Simulation summary

We ran ωB97X-D3(BJ) on gaseous TiPhCl3⁻ (doublet, anion of: trichloro(phenyl)titanium) and found that its widest angle at titanium between two Ti–Cl bonds is 116 deg.